Formula; Symmetry; Functional; Remark; Energy relative to the composition-weighted average of AuAl and AgAl in their P4/nmm forms [meV/atom]
Ag3 Al4 Au1; I4mm, No. 107; DFT (r2SCAN); doubtful: the cell and its end members may not have kept one structure; 6.125